First-principles data

At the HISS level, S on N's site near the interface of Si3N4 on the polar faces of GaN (3.9 Å into the GaN from interface 1, the Ga face, (0001), of GaN against Si3N4) (remark: one site in one model; shallow levels aren't counted) shows a sole stable charge state within the GaN band gap of 1 e.